DFT results

AgMg<sub>4</sub>GaS<sub>6</sub> (P3) by r2SCAN → volume 22.4 Å³/atom
SrHf(AsO<sub>4</sub>)<sub>2</sub> (C2/m), (101) surface plane by r2SCAN → surface energy 0.63 J/m2